| compound | space group | theory | remark | calculated direct band gap [eV] |
|---|---|---|---|---|
| Ba2HgH6 | I4/mmm | LDA | doubtful: the gap is so narrow that the bands may be crossed or inverted | 1.242 |